CH₂C(O)O/Ir(100) | rev-vdW-DF2 | smallest bond length between C of the adsorbate and Ir of the surface 2.15 Å | smallest bond length between O of the adsorbate and Ir of the surface 2.09 Å | C–H bond distance in the adsorbate 1.09 Å | adsorbate C–C bond length 1.45 Å | d_max(C-O) within the adsorbate 1.35 Å